Computed values

B35 FeGe, AFM stacking of FM (0001) layers by DFT (PBE) (remark: doubtful: it includes the strain energy of another functional's geometry) → ΔE relative to the FM-initialized calculation -10.02 meV per Fe atom